DFT results

BSb (F4̄3m, #216), (110) slab, 9.2 Å film; DFT-PBEsol; surface energy 1.41 J/m2
Pt₃ZnNi₂ (C2/m, #12); MACE-MPA-0 (machine-learned potential); volume 13.7 Å³/atom
ordered In₀.₇₅Ga₀.₂₅Te₀.₅Se₀.₅ (C2, #5), (100) slab, 12.2 Å film; DFT-r2SCAN (remark: doubtful: the cells may differ in a second way, such as a distortion that only some of them made, so their differences needn't come from the stated change); theoretical band gap 0.74 eV
ordered Ga₀.₅Al₀.₅P₀.₅Sb₀.₅ (R3m, #160); DFT-PBE; shear modulus (Hill average) 36.92 GPa; Young's modulus (Hill average) 92.03 GPa; elastic constant C11 116.3 GPa; elastic constant C12 35.47 GPa; elastic constant C13 28.67 GPa
CdBe₃SSe₃ (R3m, #160), neutral cadmium-on-sulfur antisite defect, 32-atom cell; DFT-PBEsol; mean outward shift of the defect site's first shell of neighbours 0.345 Å; largest shift of a host atom 0.376 Å
SnSiO4 (P21/c), (010) surface, 6.8 Å film; DFT-PBEsol; surface energy 1.15 J/m2
NaBiF₆ (Fm3̄m, #225), neutral bismuth interstitial, 32-atom cell; vdW-DF (remark: doubtful); net spin moment of the cell 0.001 μB; largest spin moment on one atom 0.000 μB
GaVC₂ (P6₃mc, #186), (112̄0) slab, 6.6 Å film; DFT-HSE06; electron affinity 3.69 eV
ScVSi₂ (Pmc2₁, #26), (010) slab, 15.1 Å film; DFT (LDA); density of states within about 0.2 eV of the Fermi level 0.665 states/eV per atom
Hf2Nb2Mo2C5 (Cm); DFT-PBEsol; formation energy -0.60 eV/atom
In₃PAsSb (Imm2, #44), (100) slab, 4.4 Å film; DFT-HSE06; electron affinity 3.44 eV
ordered InSe₀.₅S₀.₅ (P3̄m1, #164), nanosheet, 1 layer; PBEsol+D3; hole mass (harmonic mean over directions) 3.743 m_e
bcc Fe (Im-3m); DFT-PBE; net magnetic moment 2.16 μB/atom; vs experimental value: saturation moment per atom = 2.219 μB (0 K)
PdS₂ (Pbca, #61); DFT (LDA) (remark: doubtful); density of states within about 0.4 eV of the Fermi level 0.210 states/eV per atom
B20 CoSi, (001) slab, 4.4 Å film; rVV10 (remark: doubtful: it includes the strain energy of another functional's geometry); surface energy 1.98 J/m2
ordered WSe₀.₅Te₁.₅ (Pmm2, #25); DFT-PBE; mean electron effective mass 0.51 m_e